First-principles data

Formula & Symmetry & System & Theory & Remark & Result & lab value \\
\hline
tetragonal intermetallic LaAgMgIn4 & P4/mmm & - & HSE06 & - & mean atomic volume 25.5 A^3/atom & - \\
2H-CuAlO2 & P63/mmc & +1.6% biaxial strain in the (10-10) plane & LDA & - & E_strained − E_unstrained 7.655 meV atom⁻¹; mean biaxial stress (tension positive) 7.732 GPa & - \\
cubic Li3PSe4 & P-43m & - & PBEsol & without LO-TO splitting & highest optical phonon frequency at Γ 462 cm⁻¹ & - \\
monoclinic calcium antimonide (CaSb2) & P2_1/m & - & RPA@r2SCAN & doubtful: it includes the strain energy of another functional's geometry & heat of formation -0.64 eV/atom & - \\
orthorhombic intermetallic ZrRuCuZn & Pmmm & - & WC & - & density of states N(E) averaged over approximately EF ± 0.2 eV 0.709 states/eV per atom; average vF 3.696 10⁵ m/s & - \\
L12 NbRu3 & - & (111)-plane biaxial strain: -2.4%, cell clamped out of plane & HSE06 & - & calculated bandgap 0.00 eV & unstrained NbRu3 (phase not stated): band gap = 0 eV (a metal, no gap) \\
rhombohedral intermetallic TaNbCo3Ni & R3m & - & SevenNet-l3i5 (machine-learned potential) & - & modulus of rigidity (Hill average) 77.91 GPa; VRH Young's modulus 210.6 GPa; single-crystal elastic constant C11 353.2 GPa; single-crystal elastic constant C12 184.2 GPa; single-crystal elastic constant C13 173.4 GPa; single-crystal elastic constant C33 362.8 GPa & - \\
rhombohedral ordered Ga0.75Al0.25N & R3m & -1.6% strain applied along the [11-20] axis & PBEsol & - & lowest optical-branch frequency at the BZ center (negative for an imaginary mode) 100.9 cm⁻¹ & - \\
monoclinic intermetallic NbAl5 & Cm & - & LDA & - & calculated bandgap 0.00 eV & - \\
tetragonal intermetallic Y4Ru3Pd & P4/mmm & - & HISS & - & mean atomic volume 19.8 A^3/atom & - \\
tetragonal yttrium vanadium oxide (YVO4) & I4_1/amd & strained +3% in shear between [001] and [100] & MACE-MPA-0+D3(BJ) (machine-learned potential) & - & lowest optical-branch frequency at the BZ center (negative for an imaginary mode) 101.5 cm⁻¹ & - \\
orthorhombic zirconium tungsten silicide (Zr3WSi2) & Fmm2 & - & PET-OMAD-S (machine-learned potential) & - & mean atomic volume 17.4 A^3/atom & - \\